Calculated properties

r²SCAN predicts that YCu5Ga2 [Immm, orthorhombic] has an electric field gradient V_zz at Y of -5.50 ×10²¹ V/m², an Y quadrupolar asymmetry parameter η_Q of 0.48, an electric field gradient V_zz at Ga of -5.25 ×10²¹ V/m², a Ga quadrupolar asymmetry parameter η_Q of 0.60, a magnitude of the Ga quadrupole coupling constant of 21.7 MHz and a highest NQR transition frequency for Ga of 11.5 MHz.